Computed values

monoclinic MgHg3Zn4S8 (Pm, monoclinic) (+2.25% strain along the [100] axis, no transverse cell relaxation) was studied in DFT (PBEsol), where its mean nearest-neighbor separation equals 2.393 Å, its min. Zn–1NN distance equals 2.319 Å and its distance from zinc to the furthest atom in its first coordination sphere equals 2.432 Å.
monoclinic Zn2SnGeO6 (C2/m, monoclinic) (uniaxial strain ∥ [001]: -1%) was studied in DFT (PBEsol) (remark: doubtful), where its harmonic mean of the directional hole effective masses equals 1.439 m0.